r2SCAN+rVV10 run on α-cristobalite SiO₂(101) with a single-silanol density of 4.9 nm⁻², reaction Ge-O-H* + AlMe3 → Ge-O-AlMe2* + CH4 (next cycle's ligand exchange; following O-H* + GeCl4 → O-GeCl3* + HCl and then O-GeCl3* + H2O → O-GeCl2(OH)* + HCl and then O-GeCl2(OH)* + H2O → O-GeCl(OH)2* + HCl and then O-GeCl(OH)2* + H2O → O-Ge(OH)3* + HCl; the grafted Ge is bonded to one O of the surface), simulation cell of area 1.63 nm² (remark: charges from the smooth valence density) finished: Bader charge Q_B (reacting O, TS) = -1.35 e, Bader charge Q_B (reacting H, TS) = 0.53 e, Bader charge Q_B (reacting Al, TS) = 2.32 e, Bader charge Q_B (reacting C, TS) = -0.67 e